Task: estimate the ωB97M-V//r2SCAN+rVV10 result for the ligand transfer F* + AlCl2(CH3) → Cl* + AlFCl(CH3), which hands Cl to a top Hf atom (originally bonded to 5 F and 3 O) on fluorine-terminated m-HfO2(-111) with a F surface density of 18.3 nm⁻² (1.31 nm² slab cell) (remark: not checked against measurements; the starting site has a lower form; the surface is metastable, as it has a lower form).
Answer: energy of the deepest minimum found relative to the separated reactants -1.71 eV